Calculated properties

* Mo3 Ta1 Ti2 [Cmmm, #65], -1% strain applied along the [100] axis: HSE DOS within ~0.2 eV of E<sub>F</sub> 1.195 states/eV per atom
* SrPdSn3 [I4mm]: r2SCAN+rVV10 DOS within ~0.2 eV of E<sub>F</sub> 0.313 states/eV per atom
* Cl2 Co3 I1 N1 [Pm, #6]: HSE DOS within ~0.2 eV of E<sub>F</sub> 0.060 states/eV per atom, spin polarisation in the vicinity of the Fermi level 98.93 %, largest local spin magnetic moment μ<sub>spin</sub> 2.276 Bohr magnetons
* Co2 Ge1 La1 Si1 [I4mm, #107]: r²SCAN DOS within ~0.2 eV of E<sub>F</sub> 0.640 states/eV per atom, orientationally averaged unscreened plasma frequency 3.870 eV, intraband plasma frequency ω<sub>p</sub> (E ∥ ab) 3.055 eV, intraband plasma energy for polarisation parallel to the c axis 5.123 eV, direction-averaged ρλ 14.90 10⁻¹⁶ Ω m², ρ<sub>0λ</sub> within the basal plane 21.40 10⁻¹⁶ Ω m²
* Fe6 In1 Si1 [P4/mmm, #123]: SOGGA11 DOS within ~0.2 eV of E<sub>F</sub> 0.948 states/eV per atom, spin polarisation in the vicinity of the Fermi level -39.38 %, largest local spin magnetic moment μ<sub>spin</sub> 2.581 Bohr magnetons
* Cu2 Ge1 S2 Se1 [Imm2, #44]: GGA-PBEsol DOS within ~0.2 eV of E<sub>F</sub> 0.064 states/eV per atom, G<sub>H</sub> 33.51 GPa, Young's modulus (Voigt–Reuss–Hill average) 88.36 GPa, ν<sub>H</sub> 0.318, v<sub>L</sub> (polycrystal) 5.011 km/s, transverse elastic wave velocity in the polycrystal 2.587 km/s
* Li1 Se1 [Immm, #71]: mBEEF DOS within ~0.2 eV of E<sub>F</sub> 0.256 states/eV per atom, Fermi velocity averaged over the Fermi surface 8.351 10⁵ m/s
* Co1 Sc1 Si1 [P4/nmm, #129], fixed LuCoSi cell: HISS DOS within ~0.2 eV of E<sub>F</sub> 0.225 states/eV per atom
* WNi2 [P6/mmm]: LAK DOS within ~0.2 eV of E<sub>F</sub> 0.749 states/eV per atom, Fermi velocity averaged over the Fermi surface 4.327 10⁵ m/s
* AuCd-type MoIr, under biaxial strain of +1% in the (001) plane: HSEsol+SOC DOS within ~0.2 eV of E<sub>F</sub> 0.518 states/eV per atom, Fermi velocity averaged over the Fermi surface 6.393 10⁵ m/s, strain energy 6.773 meV per atom, average in-plane stress (tensile positive) 7.543 GPa
* hexagonal close-packed Pt: r²SCAN (remark: doubtful) DOS within ~0.2 eV of E<sub>F</sub> 1.566 states/eV per atom
* Au1 Ba2 P2 Pd1 [P-6m2, #187], P = 2 GPa: LDA (remark: doubtful: the average over energy may be far from the value at the Fermi level itself, and can even change the other way) DOS within ~0.2 eV of E<sub>F</sub> 0.230 states/eV per atom
* P1 Sb3 Sc4 [Cmmm, #65]: GGA-PBEsol DOS within ~0.2 eV of E<sub>F</sub> 0.200 states/eV per atom, G<sub>H</sub> 41.59 GPa, Young's modulus (Voigt–Reuss–Hill average) 106.1 GPa, ν<sub>H</sub> 0.276, v<sub>L</sub> (polycrystal) 5.057 km/s, transverse elastic wave velocity in the polycrystal 2.814 km/s
* Al1 Hf1 Pd2 [P6<sub>3</sub>/mmc, #194]: r²SCAN DOS within ~0.2 eV of E<sub>F</sub> 0.512 states/eV per atom
* Hf1 In1 Ni1 Rh1 [F-43m, #216]: GGA-PBEsol DOS within ~0.2 eV of E<sub>F</sub> 0.667 states/eV per atom, Fermi velocity averaged over the Fermi surface 4.179 10⁵ m/s, G<sub>H</sub> 46.43 GPa, Young's modulus (Voigt–Reuss–Hill average) 128.1 GPa, elastic constant C<sub>11</sub> 203.4 GPa, elastic constant C<sub>12</sub> 163.3 GPa
* Ni1 V5 [P2/m, #10]: optB86b-vdW DOS within ~0.2 eV of E<sub>F</sub> 1.257 states/eV per atom
* Al3 Ca1 Sr2 [P4/mmm, #123]: HSE DOS within ~0.2 eV of E<sub>F</sub> 0.473 states/eV per atom
* ScIrCoAl [F-43m]: TPSS DOS within ~0.2 eV of E<sub>F</sub> 0.174 states/eV per atom, Fermi velocity averaged over the Fermi surface 3.320 10⁵ m/s
* Pt1 S3 Te1 V1 [P3m1, #156], fixed SnPtS<sub>3</sub>Te cell: HSE DOS within ~0.2 eV of E<sub>F</sub> 0.194 states/eV per atom, spin polarisation in the vicinity of the Fermi level 56.26 %, largest local spin magnetic moment μ<sub>spin</sub> 1.717 Bohr magnetons
* Mg4 Ni1 Rh1 [I422, #97]: optB86b-vdW (remark: doubtful) DOS within ~0.2 eV of E<sub>F</sub> 0.462 states/eV per atom
* Pb2GeSi7 [R3m]: r2SCAN+SOC DOS within ~0.2 eV of E<sub>F</sub> 0.087 states/eV per atom
* Sc2ZrZnN [P4/mmm]: HSE DOS within ~0.2 eV of E<sub>F</sub> 0.299 states/eV per atom
* Al1 In1 N1 Sb1 [R3m, #160]: r²SCAN DOS within ~0.2 eV of E<sub>F</sub> 0.390 states/eV per atom
* BaZnGa2Al [I-4m2]: optB88-vdW DOS within ~0.2 eV of E<sub>F</sub> 0.330 states/eV per atom
* Ag2 Pd3 Sn2 [R3m, #160], fixed Mg<sub>2</sub>Pd<sub>3</sub>Sn<sub>2</sub> cell: HSE DOS within ~0.2 eV of E<sub>F</sub> 0.261 states/eV per atom
* MnOsAl [P4/nmm], +1% uniaxial strain along [100]: optB88-vdW DOS within ~0.2 eV of E<sub>F</sub> 0.895 states/eV per atom
* Ge2 V1 [I4/mmm, #139]: HSE DOS within ~0.2 eV of E<sub>F</sub> 0.327 states/eV per atom, Fermi velocity averaged over the Fermi surface 6.345 10⁵ m/s
* Hf1 Pd3 [Pm-3m, #221]: optPBE-vdW DOS within ~0.2 eV of E<sub>F</sub> 0.385 states/eV per atom, Fermi velocity averaged over the Fermi surface 2.315 10⁵ m/s
* fluorite-type PtAl<sub>2</sub>, -3.6% strain along [001], no Poisson relaxation: r²SCAN DOS within ~0.2 eV of E<sub>F</sub> 0.369 states/eV per atom, Fermi velocity averaged over the Fermi surface 10.38 10⁵ m/s, strain energy 14.05 meV per atom, uniaxial stress (tension positive) -7.551 GPa
* Ge4 Mo1 W1 [Cmmm, #65]: LAK DOS within ~0.2 eV of E<sub>F</sub> 0.123 states/eV per atom
* K1 S7 Se1 [Cm, #8]: vdW-DF3-opt2 DOS within ~0.2 eV of E<sub>F</sub> 0.309 states/eV per atom
* Fe3 V1 Zr2 [R-3m, #166], P = 4 GPa: LDA (remark: doubtful: the result may owe much to the strain of another method's geometry) DOS within ~0.2 eV of E<sub>F</sub> 1.140 states/eV per atom, spin polarisation in the vicinity of the Fermi level -11.85 %, largest local spin magnetic moment μ<sub>spin</sub> 1.247 Bohr magnetons